r2SCAN+rVV10 + harmonic transition-state theory predicts that an S vacancy near the h-BN/monolayer MoS2 interface (1.5 Å into the monolayer MoS2 from interface 1, total charge 0, reaction: the S vacancy + H2 → 2 H on its cations) (remark: one path at one site in one model; may include a change elsewhere in the stack; a lower spin state wasn't relaxed; only H's modes are counted; no tunnelling; not checked against measurements) has a kinetic isotope effect on the forward rate, hydrogen over deuterium (at 125 °C) of 1.6, a kinetic isotope effect on the forward rate, hydrogen over deuterium (at 400 °C) of 1.6, a kinetic isotope effect on the reverse rate, hydrogen over deuterium (at 125 °C) of 1.0 and a kinetic isotope effect on the reverse rate, hydrogen over deuterium (at 400 °C) of 1.1.
r²SCAN gives an O atom (bonded to 1 In, 1 Ga and 1 Zn at 1.82 to 2.12 Å) in amorphous In-Ga-Zn oxide (In:Ga:Zn = 1:3:2) (defect-free, quenched sample 3) (remark: such values missed their lab check; a learned potential made the glass) a quadrupole coupling C_Q of ¹⁷O of 5.63 MHz and a field-gradient asymmetry η of 0.52.
LAK on r2SCAN geometries predicts that a Ga atom (bonded to 4 O at 1.78 to 1.89 Å) in melt-quenched amorphous InGaZnO4 (quench rate 270 K/ps) (no defects, quench #7) (remark: such values missed their lab check; a learned potential made the glass) has a quadrupole coupling C_Q of ⁷¹Ga of -19.5 MHz.
GGA-PBEsol predicts that the band of the rock of CH3 bonded to Si (mixed with the antisymmetric Si-C stretch of CH3 bonded to Si; the 3rd highest in wavenumber of 3 such; 3 modes per cell) at the reacting site after the step Si-H* + SiMe3(NMe2) → Si-SiMe3* + HNMe2 on 2×1-reconstructed (100) face of silicon with one hydrogen atom chemisorbed on every dimer atom (cell covering 1.2 square nanometres) (remark: not checked against measurements; the product may have lower forms; rough, from few k-points) has an infrared intensity (per cell, summed over both in-plane directions) of 13 km/mol.
ωB97X-D3(BJ) predicts that gaseous GaCl(OMe) (name: chloro(methoxo)gallium) has a zero-point energy of 1.158 eV, a lowest harmonic wavenumber of 13 cm-1 and a highest harmonic wavenumber of 3117 cm-1.
r2SCAN+rVV10//rev-vdW-DF2 gives Si3H8 adsorbed on Mo/Si-terminated tetragonal MoSi2(110) (remark: the same calculation in rev-vdW-DF2 missed its lab check; an adsorbate has partly split) an adsorption energy (negative if bound) of -3.41 eV and a formation energy (against SiH4(g) and H2(g)) of -3.23 eV.
ωB97X-D3(BJ) predicts that the transition state of the gas-phase protolysis Co(acac)2 + HCl → Co(acac)Cl + Hacac (quartet path; Hacac: acetylacetone (enol), acac: acetylacetonate) has a magnitude of the imaginary frequency of 268 cm-1, a total Hirshfeld charge on the first reactant's atoms of 0.04 e and a net spin population on the first reactant's atoms of 2.96.
transition-state theory on rev-vdW-DF2//r2SCAN+rVV10 predicts that the reaction SiH3(nBu) → SiH2(nBu)* + H* (SiH3(nBu) = butylsilane) on clean W(110) surface (in-plane cell area 1.13 nm², pressure of the gas 10 Pa) (remark: this method missed its lab check on sticking probabilities; an upper limit; no saddle was found) has a log10 of the net rate per site in s⁻¹, ignoring competing reactions (150 °C) of 4.4, a log10 of the net rate per site in s⁻¹, ignoring competing reactions (250 °C) of 4.4, a log10 of the net rate per site in s⁻¹, ignoring competing reactions (350 °C) of 4.4 and a log10 of the net rate per site in s⁻¹, ignoring competing reactions (450 °C) of 4.3.
RPBE on rescaled r2SCAN geometries predicts that a single F atom inserted into amorphous Ti42Si8N50 (in one cell, at the highest saddle of the easiest endless path, with nearby atoms Si 1.71, Ti 2.23, Ti 2.40, Ti 2.42 Å away, without zero-point energy) (remark: not checked against measurements; for H in metallic glasses such barriers are mostly above the measured ones; a learned potential made the glass) has an activation energy of permeation (per atom, from F2 gas) of -1.76 eV.
r2SCAN on r2SCAN+rVV10 geometries predicts that a Hf atom (in C9H17HfN2O3; bonded to 2 N and C, and to 2 O of the surface) of the adsorbed product of the step O-Hf(C5H5)(NMe2)2* + O3 → O-Hf(NMe2)2(C5H5O3)* (earlier: HfCp(NMe2)3 binds at O-H and loses NMe2 as HNMe2) on α-cristobalite SiO2 (101) with silanol number α_OH = 4.9 nm⁻² (single silanols) (adsorbate coverage of 0.61 per nm²) (remark: the product may have lower forms) has a Bader charge of Hf (ground state) of 2.39 e, a Bader charge of Hf (with the core hole, counting its charge) of 2.38 e and an adsorbate's gain of Bader electrons with the core hole (which overstates the charge transfer) of 0.22.
PBEsol ΔSCF on r2SCAN+rVV10 geometries gives an O atom (bonded to C, and to Ru of the surface) of intact adsorbed acetone on Ru(0001)-p(2×2)-O (θ = 1/4, hcp sites) (adsorbate coverage of 0.99 per nm²) a core-level O 1s binding energy (from the Fermi level, calibrated to one measured line) of 532.00 eV.
optB88-vdW//r2SCAN+rVV10 predicts that the reaction N-H* + Ru(tmm)(CO)3 → N-Ru(CO)3(tmm·H)* (Ru(tmm)(CO)3 = tricarbonyl(trimethylenemethane)ruthenium) on amorphous Si3N4 with 4.3×10¹⁴ cm⁻² NH2 and 4.3×10¹⁴ cm⁻² NH (cell footprint 1.16 nm²) (remark: not checked against measurements; its edge-sharing tetrahedra may be unusually reactive; one patch of a glass that a learned potential made; the reference surface relaxed to a lower form; the slab has a lower form) has a reaction energy (from the separated reactants to the adsorbed products) of -0.51 eV.
r2SCAN+rVV10 predicts that an anatase cell of 8 TiO2 units with 2 La and 1 Mo occupying Ti positions (most favorable arrangement found, P1 symmetry, no external stress, a ≤ b in the ideal anatase frame) (remark: this method missed its lab check; the anatase cell is probably only metastable; the anatase cell is partly reconstructed) has a soft-mode frequency along a of 133 cm-1, a soft-mode frequency along b of 495 cm-1, a soft-mode frequency along c of 128 cm-1, a soft-mode share of the ionic permittivity along a of 0.25, a soft-mode share of the ionic permittivity along b of 0.11 and a soft-mode share of the ionic permittivity along c of 0.16.
rev-vdW-DF2 predicts that pseudomorphic Os on Ni(110) (remark: the same calculation in r2SCAN+rVV10 missed its lab check on wetting; the program warned about an electronic state) has an energy per atom to add monolayer 1 from the unstrained bulk metal (negative if it wets) of 1.12 eV, an energy per atom to add monolayer 2 from the unstrained bulk metal of 0.65 eV, an energy per atom to add monolayer 3 from the unstrained bulk metal of 0.97 eV, a change in surface energy from the first monolayer, against the bulk metal of 2.07 J/m², a binding energy per atom of the first monolayer against free atoms (positive if bound) of 7.60 eV and an energy per atom to bury the first monolayer under the substrate's top layer of -0.68 eV.
optB88-vdW//r2SCAN+rVV10 gives the reaction RuCp2 → C10H9Ru* + H* (by C-H scission, on the surface's metal atoms; RuCp2 = bis(cyclopentadienyl)ruthenium) at a full inhibitor layer of bis(dimethylamino)dimethylsilane (bound by SiMe2(NMe2)2 → SiC4H12N* + C2H6N*; 1.1 per nm²) on bare TiN(100) (1.78 nm² cell) (remark: not checked against measurements) a transition-state energy (relative to the separated reactants) of 1.16 eV, a shift of the transition-state energy by the inhibitor (inhibited less uninhibited surface, each at its best site) of 0.49 eV and a reaction energy (from the separated reactants to the adsorbed products) of 0.24 eV.
LAK on r2SCAN geometries gives an O atom (bonded to 2 In and 1 Zn; to 3 In and 1 Zn without the defect; 1.79 Å from the defect) at an O vacancy (charge +2; the missing O was bonded to 3 In; nearest metals In at 2.1 Å, In at 2.2 Å, In at 2.6 Å, In at 2.7 Å and Zn at 3.6 Å) in amorphous 3:1:2 indium-gallium-zinc oxide (remark: such values missed their lab check; a learned potential made the glass) a quadrupole coupling C_Q of ¹⁷O of 5.10 MHz.
r²SCAN gives Ga on Hf's site in HfZrO4 (Pc) (polar orthorhombic phase, Hf and Zr in alternate (001) planes, charge -1) (remark: such values missed their lab check) an initial-state O 1s binding-energy shift from the perfect crystal (one atom 1.9 Å from the defect's centre) of -0.12 eV, an initial-state O 1s binding-energy shift from the perfect crystal (mean over 2 atoms 2.0 Å from the defect's centre) of -0.18 eV, an initial-state O 1s binding-energy shift from the perfect crystal (one atom 2.1 Å from the defect's centre, the lower in value of 2 sorts there) of -0.32 eV, an initial-state O 1s binding-energy shift from the perfect crystal (one atom 2.1 Å from the defect's centre, the higher in value of 2 sorts there) of -0.23 eV, an initial-state O 1s binding-energy shift from the perfect crystal (one atom 2.3 Å from the defect's centre) of -0.34 eV and an initial-state O 1s binding-energy shift from the perfect crystal (one atom 2.7 Å from the defect's centre) of -0.63 eV.
r2SCAN + transition-state theory with a kT/h prefactor gives O vacancy near the amorphous SiO2/amorphous InGaZnO4 interface (model 2) (1.8 Å into the amorphous SiO2 from interface 2, total charge +1, reaction: H in the O vacancy → the vacancy + H on a nearby anion) (remark: one path at one site in one model; not checked against measurements) a log10 of the zero-point-corrected forward rate per second (at 125 °C) of -14.5, a log10 of the zero-point-corrected forward rate per second (at 400 °C) of -3.1, a log10 of the zero-point-corrected reverse rate per second (at 125 °C) of 10.8 and a log10 of the zero-point-corrected reverse rate per second (at 400 °C) of 11.9.
r2SCAN+rVV10 predicts that hydroxylated anatase TiO2(001) (4.7 terminal OH per nm²) with adsorbed SiH4 (0.78 intact molecules per nm²) (remark: the real surface's reconstruction is left out) has a shortest nonbonded distance from adsorbate H to surface Ti of 3.23 Å and a largest change in Si-H bond length on adsorption of 0.004 Å.
r2SCAN+rVV10 gives a single Ru adatom on Ir(111) with a quarter monolayer of S (remark: functionals disagree on its spin; the added element's arrangement is assumed) a distance to the nearest S atom (at its lowest site) of 2.33 Å, a height above the clean surface's outermost atom (at its lowest site) of 0.33 Å, a Bader charge (at its lowest site) of 0.46 e and a magnitude of its Hirshfeld spin moment (at its lowest site) of 1.51 μB.
r2SCAN on HSE06 geometries predicts that Cr_Hf in monoclinic hafnium oxide (charge 0, spin 1, about C1 symmetry, nucleus: Hf with 7 O at 2.05 to 2.26 Å, 3.28 Å from the atom with the most spin) has a net spin on the atom (in its Voronoi cell) of 0.005 electrons.
B2GP-PLYP-D3(BJ)//ωB97X-D3(BJ) gives the gas-phase dissociative ionization e⁻ + CHF2CF2 → CHF2 + CF2⁺ + 2 e⁻ (parent molecule: 1,1,2,2-tetrafluoroethyl radical) (remark: not checked against measurements) a thermochemical threshold energy at 0 K of 13.58 eV.
B3LYP-D4/C-PCM predicts that the intermediate in the aqueous oxidation of the Si-Si bond of Si(SiH3)2(OH)-SiH3 (a cluster model of silicon) by H2O2 with HCl (3 further explicit waters, etchant at 1 mol/L, its parts already together, multistep oxidation; at this point: adduct) has a Si-Si distance (bond to the leaving group) of 2.422 Å.
r2SCAN-D4/SMD//B3LYP-D4 predicts that the aqueous cleavage of the Si-Si bond of SiF3-SiH3 (a cluster model of silicon) by OH⁻ (3 further explicit waters, etchant at 1 mol/L, associative path) (remark: this method missed its lab check) has a Gibbs energy of the reactant complex relative to the separated reactants (25 °C) of 36.3 kJ/mol, a Gibbs energy of the first intermediate relative to the separated reactants (adduct, 25 °C) of 4.4 kJ/mol, a Gibbs energy of the second intermediate relative to the separated reactants (adduct, 25 °C) of -68.3 kJ/mol, a Gibbs energy of the third transition state relative to the separated reactants (Si-Si breaks, 25 °C) of 0.0 kJ/mol, a Gibbs energy of the third intermediate relative to the separated reactants (with the bond broken and a new group on the center, 25 °C) of -22.8 kJ/mol and a Gibbs energy of the fourth transition state relative to the separated reactants (2 H transfers, 25 °C) of -19.8 kJ/mol.
PBE0-D3(BJ)//ωB97X-D3(BJ) gives gaseous SnCl2Br (name: bromodichlorotin) (remark: not checked against measurements) a vertical ionization energy of 9.39 eV, an adiabatic ionization energy of 8.54 eV, a vertical electron affinity of 3.23 eV, an adiabatic electron affinity of 3.96 eV and an anion vertical detachment energy of 4.37 eV.
one-shot HSE06 on r2SCAN+rVV10 orbitals and geometries gives an unsupported c-ZrO2(111) film (P-43m, 5 cation layers) (at +3% biaxial strain, bare, held to its symmetry) (remark: not checked against measurements; keeps its phase only while its symmetry is held; the k-mesh can miss a band edge) an ionisation energy (polarization's positive face) of 7.41 eV, an ionisation energy (polarization's negative face) of 7.32 eV, an electron affinity (polarization's positive face) of 2.27 eV, an electron affinity (polarization's negative face) of 2.18 eV and a theoretical band gap (counting any surface states) of 5.1 eV.
r2SCAN ΔSCF on r2SCAN+rVV10 geometries predicts that an O atom (bonded to H and C, and to Ru of the surface) of intact adsorbed EtCOOH on bare RuAl(110) (coverage 1.00 per nm²) (remark: not checked against measurements) has a core-level O 1s binding-energy shift (relative to O bonded to H and C in gaseous EtCOOH, after adding the adsorbate-free surface's work function) of -2.07 eV, an initial-state part of the O 1s shift (relative to O bonded to H and C in gaseous EtCOOH, after adding the adsorbate-free surface's work function) of 1.08 eV and a final-state (screening) part of the O 1s shift (relative to O bonded to H and C in gaseous EtCOOH, after adding the adsorbate-free surface's work function) of -3.15 eV.
RPBE + transition-state theory with r2SCAN vibrations gives vanadium disilicide (VSi2) (P6_222) (V-rich by 0.2 at.%) (remark: the same calculation in r2SCAN missed its lab check on diffusion in compounds; leaves out a mechanism that could be faster; a lower path may exist) a Arrhenius activation energy at 300 °C of the net-transport (not tracer) diffusivity of Si (in the basal plane) of 1.83 eV, a log10 of the net-transport (not tracer) diffusivity of Si in cm²/s at 100 °C (in the basal plane) of -27.2, a log10 of the net-transport (not tracer) diffusivity of Si in cm²/s at 300 °C (in the basal plane) of -18.6 and a log10 of the net-transport (not tracer) diffusivity of Si in cm²/s at 400 °C (in the basal plane) of -16.2.
HSE06 (partly with r2SCAN force constants) + T-matrix and Boltzmann transport predicts that In_Al in corundum (alumina) (charge state 0, defect concentration 1×10²⁰ cm⁻³, orientational average) (remark: the same calculation in r2SCAN missed its lab check) has a lattice thermal conductivity at 300 K (with only the defect's mass change) of 29.0 W/(m K) and a lattice thermal conductivity at 300 K (with only the defect's force-constant change) of 34.2 W/(m K).
r2SCAN-D4//ωB97X-D3(BJ) gives the gas-phase EI fragmentation pathway SOF + e⁻ → SO + F⁺ + 2e⁻ (remark: not checked against measurements) a thermochemical threshold energy at 0 K of 21.20 eV.
r²SCAN predicts that a Zn atom (bonded to 3 O and 1 H; to 4 O without the defect; 1.73 Å from the defect) at an O vacancy holding one H (charge +1; as H on metal; the missing O was bonded to 4 Zn; nearest metals Zn at 2.1 Å, Zn at 2.3 Å, Zn at 2.4 Å, Zn at 2.6 Å and Zn at 3.3 Å) in amorphous 1:1:4 indium-gallium-zinc oxide (remark: not checked against measurements; a learned potential made the glass; includes a lasting rearrangement of the glass; without the cell's charged background, about 0.2 eV higher per unit of positive charge; with the core hole its sign may differ) has an initial-state Zn 1s binding-energy shift (relative to its element's mean in the defect-free film) of 0.65 eV and an initial-state Zn 1s binding-energy shift (relative to the same atom without the defect) of 0.38 eV.
rev-vdW-DF2 predicts that SiICH2CHCH2 adsorbed on Co/Si-terminated CoSi2(110) (remark: this method missed its lab check; the surface itself rearranges) has a formation energy (against CH4(g), SiH4(g), HI(g) and H2(g)) of 0.32 eV.